First-principles data

electron-induced ion-pair dissociation of gaseous TiCl3(OCH2CF3) into the TiCl3⁻ anion and a rearranged OCH2CF3⁺ cation
functional: ωB97M-V//ωB97X-D3(BJ)
remark: not checked against measurements; far from the other functionals
minimum energy thermochemically required for the reaction at 0 K: 9.39 eV